DFT results

Formula; Symmetry; Case; Functional; Remark; Result
gas-phase protolysis MnCp2 + HCOOH → Mn(HCOO)Cp + CpH; -; -; r2SCAN-D4//ωB97X-D3(BJ); "the same calculation in ωB97M-V missed its lab check on transition metals' reaction enthalpies; a ground state's spin is unsure"; ΔH_rxn at 298 K -33.2 kJ/mol
alpha-quartz silica; -; carbon–carbon complex (C_Si–C_Si), in its lowest form at each charge; HSE; "the supercell may bias an open shell's anisotropy; not checked against measurements"; "sensitivity of the defect formation energy to biaxial tensile strain in the (001) plane, charge state +1, electron chemical potential at the VBM 129 meV/%; strain sensitivity of the defect formation energy under [100] uniaxial tensile stress, signed minimum over orientations (q = +1, Fermi level at VBM) 16 meV/%; maximum strain derivative of the defect formation energy over orientations, uniaxial tension along [100], charge state +1, Fermi level at the VBM 95 meV/%"
hydroxylated wurtzite ZnO(0001) surface with 5.6 OH per nm² in bridge sites; -; "Zr atom (in C9H17N2Zr; bonded to 2 N and 5 C, and to 2 O of the surface) of the adsorbed product of the step O-H* + ZrCp(NMe2)3 → O-Zr(C5H5)(NMe2)2* + HNMe2, coverage 0.92 per nm²"; PBEsol ΔSCF on r2SCAN+rVV10 geometries; "its lab check passed, but had no case like this; the slab has an unscreened polarization field; the slab's own field lowers the top's lines by roughly 0.2 eV against the substrate's; its calibration, in a metal, may not carry over; the product may have lower forms; less sure for a transition metal in a compound"; binding energy E_b of the zirconium 3d5/2 level with respect to the vacuum level of the surface without adsorbates (calibrated to one measured line) 183.62 eV
cubic Ru (ruthenium); Fm-3m; in shear on (001) along [110], other stresses relaxed; r²SCAN; past the first instability in r2SCAN; "elastic strain energy per atom at a shear strain of 7% 52.8 meV/atom; elastic strain energy per atom at a shear strain of 10.5% 116.2 meV/atom; elastic strain energy per atom at a shear strain of 14% 198.9 meV/atom; elastic strain energy per atom at a shear strain of 17.5% 296.4 meV/atom; elastic strain energy per atom at a shear strain of 21% 403.3 meV/atom; elastic strain energy per atom at a shear strain of 24.5% 512.1 meV/atom"
decomposition of HCl* to Cl* and H* on the (10-12) surface of NbSi2, Si-terminated and precovered with 9.1 Cl per nm²; -; 1.53 nm² cell; harmonic transition-state theory on rev-vdW-DF2; "this method missed its lab check on clean surfaces' barriers; the layer has a lower arrangement that the search missed; the surface itself rearranges; counts from the reactant's rearranged layer; the search may have missed a lower arrangement of the layer; may include a further rebuilding of the surface"; common logarithm of the reaction probability per surface collision from the gas phase at 300 °C, layer blocking not included -8.6
a-In–Ga–Zn–O with cation ratio In:Ga:Zn = 4:1:1; -; "In atom (bonded to 4 O and 2 H; to 5 O without the defect; 1.93 Å from the defect) at an O vacancy holding two H (charge 0; as two H on metals; the missing O was bonded to 3 In; nearest metals In at 2.1 Å, In at 2.2 Å, In at 2.2 Å, In at 3.0 Å and In at 3.4 Å)"; r²SCAN; "such values missed their lab check, which had only other elements; a learned potential made the glass"; "¹¹⁵In quadrupolar coupling constant C_Q 292 MHz; asymmetry parameter η of the electric field gradient tensor 0.11"
diamond cubic silicon; -; copper–tin complex (Cu_i–Sn_Si), charge 0, spin 1/2, about C2v symmetry, nucleus: Cu with 9 Si at 2.44 to 2.79 Å and 1 Sn at 2.77 Å, part of the defect and with the most spin; r2SCAN on HSE06 geometries; "transition-metal guests' couplings missed their lab check; probably depends on the cell's size"; "isotropic ⁶³Cu HFCC 1405 MHz; ⁶³Cu anisotropic hyperfine constant b (A∥ = a + 2b) 0.27 MHz"
extra oxygen atom in an interstitial position near the boundary between HfO2/SiO2 and the (001) face of Si0.5Ge0.5 strained to match silicon; -; 6.7 Å into the Si0.5Ge0.5 from interface 1, the upper (001) face of Si0.5Ge0.5 against SiO2, bonded to 2 Si at charge 0, Fermi level at the VBM of Si0.5Ge0.5, against O2 molecules; HSE; "one site in one model; not converged with the cell's size; not checked against measurements"; defect formation energy in charge state 0 -2.89 eV
monoclinic hafnium oxide; -; tantalum–lanthanum complex (Ta_Hf–La_Hf), charge -1, spin 1/2, about C1 symmetry, nucleus: La with 7 O at 2.25 to 2.45 Å, part of the defect, 3.35 Å from the atom with the most spin; PBEsol on HSE06 geometries; -; net spin within the atom's Voronoi cell 0.005 electrons
oxygen vacancy near the a-HfO2/a-Al2O3 interface; -; 4.1 Å into the amorphous Al2O3 from interface 1, at a site bonded to 3 Al; HSE; "one site in one model; a nearby site is lower; a lower state of another sort isn't counted; not converged with the cell's size; a lower structure may be missing; this method missed its lab check"; effective correlation energy U (negative for negative-U behavior), charge state +1 -0.46 eV
N adsorbed on Al/Ir-terminated IrAl(110); -; the most weakly bound atom of an adsorbed layer of 5.9 N atoms/nm² (3 per cell), with the others left on the surface, most stable site; rev-vdW-DF2; "the layer reconstructs the surface, and other reconstructions may be lower; metastable, as a structure with two adatoms bonded lies lower"; "maximal host-lattice displacement u_max produced jointly by all N atoms in the cell 1.46 angstrom; E_strain of the host lattice (whole cell, due to all N atoms) 2.57 eV"
proton-transfer transition state of the gas-phase ligand exchange PtCl2(CO)2 + CH3C(O)OH → Pt(CH3C(O)O)Cl(CO)2 + HCl; -; singlet path, step 1 of 2; ωB97X-D3(BJ); -; "Pt–Cl distance (bond broken in the reaction) 2.68 angstrom; MBO(Pt–Cl) for the bond broken during the reaction 0.36; H–O distance (bond broken in the reaction) 1.03 angstrom; MBO(H–O) for the bond broken during the reaction 0.76; platinum–oxygen distance for the bond that the reaction forms 2.14 angstrom; Mayer bond order of the new Pt–O bond made by the reaction 0.34"
rutile GeO2; P42/mnm; Si on Ge's site next to a vacancy of O, charge +1, spin 1/2, about C2v symmetry, nucleus: Ge with 6 O at 1.87 to 1.91 Å, 3.42 Å from the atom with the most spin, mean of 4 alike; PBEsol on HSE06 geometries; "this charge is never the stable one; the isotropic part lacks core polarization"; "isotropic ⁷³Ge hyperfine constant -15.8 MHz; b(⁷³Ge) (hyperfine tensor with A∥ = a + 2b) -0.28 MHz"
suspended 6-cation-layer-thick TiO2 membrane cut parallel to the (101) plane of anatase (I41/amd); -; 2×1 cell, bare, doped with 1 Ta for Ti and 1 N for O per 39 Å² cell, dopants in the second cation layer; one-shot HSE06 on r2SCAN+rVV10 orbitals and geometries; "not checked against measurements; one-shot gaps come out too wide in this compound; the k-mesh can miss a band edge"; "depth of the conduction band minimum below the vacuum level of the face near the dopants 4.53 eV; electron affinity of the far surface 4.25 eV; calculated band gap (counting any surface states) 3.7 eV"
antipolar orthorhombic (Pbca) Hf0.5Zr0.5O2 with Sr on 3.12% of the cation sites and Ta on 6.25% of the cation sites; -; stress-free, one quasi-random Zr15Hf14Ta2SrO64 cell; GGA-PBEsol; not checked against measurements; "shortest edge length of the pseudo-cubic unit cell 5.014 angstrom; middle pseudocubic lattice parameter 5.068 angstrom; length of the longest pseudocubic cell edge 5.239 angstrom"
clean (-111)-oriented monoclinic ZrO2 surface; -; C atom (bonded to O and Co, and to O of the surface) of intact adsorbed dicobalt hexacarbonyl tert-butylacetylene, coverage 0.75 per nm²; HSE06 ΔSCF on r2SCAN+rVV10 geometries; "its lab check passed, but had no case like this; at best metastable, as a reacted form is lower; less sure, as electrons probably drifted into a level that the hole pulls down"; binding energy E_b of the carbon 1s level with respect to the vacuum level of the surface without adsorbates (calibrated to one measured line) 292.36 eV
Hf(NH3)Br* → Hf(NH2)Br* + H* on Hf/N-terminated HfN(100); -; -; harmonic transition-state theory on rev-vdW-DF2; "this method missed its lab check on barriers; the barrier may be too low, as DFT didn't follow the whole path"; "200 °C forward rate constant, log10(k/s⁻¹) 10.3; 300 °C forward rate constant, log10(k/s⁻¹) 10.6; 400 °C forward rate constant, log10(k/s⁻¹) 10.8; log10 of the reverse rate constant in s⁻¹ at 300 °C, per site at unit coverages -5.2"
Ga on Hf's site near the interface of amorphous HfO2 on amorphous InGa3Zn2O8; -; 6.1 Å into the amorphous HfO2 from interface 1, at a site bonded to 7 O; HISS; "one site in one model; includes a wider rearrangement of the stack; involves a charge at which the stack's own anions bond to each other; the same calculation in HSE06 missed its lab check"; "Fermi level above the amorphous InGa3Zn2O8 VBM at which charge states +2 and +1 have equal formation energy 1.91 eV; Fermi level above the amorphous InGa3Zn2O8 VBM at which charge states +1 and -1 have equal formation energy 2.34 eV"
the reaction TiCp2* → Ti(Cp)* + (Cp)* on Si/Ti-terminated C54-TiSi2(131) (axes a < b < c); -; -; rev-vdW-DF2; "this method missed its lab check; an adsorbate's ring lies on the surface, and has nearly left its metal"; activation energy (E_a) relative to the adsorbed reactant state 0.74 eV
tetragonal Nb4N3; I4/mmm; B trapped at a vacancy of Nb, the lowest of the inequivalent Nb sites, B next to 5 Nb; r²SCAN; -; "Bader charge on B -1.14 e; B Bader volume 12.0 Å3"
cubic yttrium oxide; -; zinc-on-yttrium substitution (Zn_Y), on the Y site with 6 O neighbours at a mean 2.28 Å, net spin 2 μB at charge +1 and 1 μB at charge 0; r²SCAN; "the same atoms are lower as another defect; this method missed its lab check"; "(0/+) level relative to the valence band maximum 0.20 eV; (0/+) level's depth below the conduction band minimum 4.47 eV"
reaction Ni(tmeda)Cl2* → NiCl2* + tmeda* on Ni/Si-terminated NiSi(111) precovered with 3.9 I per nm²; -; 1.54 nm² cell, tmeda: tetramethylethylenediamine; RPBE//rev-vdW-DF2; "the path may rise further; only an estimate, as no saddle converged; may be bound too weakly, as this method favours another spin; the reactant is unbound in this method, so this means little"; activation energy (E_a) relative to the adsorbed reactant state 0.73 eV
cubic Nb (niobium); Im-3m; in shear on (112) along [11-1], other stresses relaxed; RPBE; -; "τ_true(γ = 1.4%) 0.47 GPa; τ_true(γ = 3.5%) 1.22 GPa; τ_true(γ = 7%) 2.03 GPa; τ_true(γ = 10.5%) 3.38 GPa; τ_true(γ = 14%) 5.03 GPa; τ_true(γ = 17.5%) 6.65 GPa"
wurtzite AlN; P63mc; Be on Al's site next to interstitial H, charge -1, spin 1/2, about Cs symmetry, nucleus: Al with 4 N at 1.90 to 1.92 Å and 1 H at 1.94 Å, 1.94 Å from the atom with the most spin, mean of 2 alike; DD-PBE0 on HSE06 geometries; this charge is never the stable one; "²⁷Al quadrupolar coupling constant 1.40 MHz; net spin within the atom's Voronoi cell 0.006 electrons"